Q: What does PW91 give for a sheet of HfZrS4 (+1.5% biaxial strain in its plane)?
A: The electron affinity is 5.23 eV.

Task: estimate the DFT-HSE06 result for a two-dimensional crystal of platinum dioxide.
Answer: electron affinity 5.08 eV

Q: What does HSE03 give for a two-dimensional crystal of GaBiSnSe4 (constrained to the SnBiSbSe4 lattice) (remark: doubtful)?
A: The electron affinity is 5.33 eV.

Q: What does DFT-HSE06 give for a two-dimensional crystal of SnZrS2Se2 (under an in-plane biaxial strain of -3%) (remark: doubtful)?
A: The electron affinity is 5.96 eV.

Task: estimate the DFT-PBEsol result for a two-dimensional crystal of ScTeCl (constrained to the GaTeCl lattice).
Answer: electron affinity 5.27 eV

Q: What does DFT-HSE06 give for a two-dimensional crystal of lutetium chloride?
A: The electron affinity is 2.50 eV.

Q: What does DFT-PBE give for a two-dimensional crystal of Sn2SSe (uniaxial Δa/a_0 = +2.4% at fixed transverse dimensions, with a the shortest lattice vector) (remark: doubtful)?
A: The electron affinity is 3.53 eV.

Task: estimate the DFT-PBE result for a sheet of SnO.
Answer: electron affinity 2.34 eV

Task: estimate the PBE+D3(BJ) result for a two-dimensional crystal of In2PBr (under an in-plane biaxial strain of +1.2%).
Answer: electron affinity 5.36 eV

Task: estimate the DFT-HSE06 result for a sheet of PtSe2.
Answer: electron affinity 4.20 eV

Task: estimate the DFT-r2SCAN result for a sheet of BiSbTe3 (remark: doubtful).
Answer: electron affinity 4.36 eV

Task: estimate the DFT-PBEsol result for a two-dimensional crystal of Mg2CaCl6.
Answer: electron affinity 2.69 eV